* fcc Ir(111)/Si (12.1 atoms/nm²)/fcc Ir(111) interface, listed from the bottom up, close-packed rows parallel, the two leads twinned: PBEsol (remark: the same calculation in r2SCAN missed its lab check; an idealized interface) W_sep at the weakest cut 4.04 J/m2
* the (31-41) twin boundary in WC-type WC: PBEsol (remark: not checked against measurements) W_sep 5.04 J/m2
* the Σ57 (558)[1-10] symmetric tilt grain boundary in bcc Mo: PBEsol (remark: not checked against measurements) W_sep 5.02 J/m2
* Al3Sc(111)/O/Al3Sc(111) contact (L1_2 leads, 15 O atoms/nm²), listed from the bottom up, close-packed rows parallel, the two leads twinned: r²SCAN (remark: this method missed its lab check; an idealized interface; the parted faces rebuild; a lower structure may exist) W_sep at the weakest cut 1.40 J/m2